Simulation summary

Formula  System  Theory  Remark  Minimum adsorbate–surface Ni–Al distance [Å]  Shortest bond from adsorbate Ni to surface Ni [Å]
atomic Ni adsorbed on Al/Ni-terminated NiAl(110) precovered with 6.4 O per nm²  surface cell area 0.94 nm²  rev-vdW-DF2  the search may have missed a lower arrangement of the layer  2.32  2.37